First-principles data

Q: What does GGA-PBEsol give for Ba2 F6 Mg1 [I4/mmm] ((001) plane strained biaxially by +1.5%, remaining dimensions unchanged)?
A: The elastic strain energy is 3.209 meV atom⁻¹ and the mean in-plane stress σ∥ (positive = tensile) is 2.251 GPa.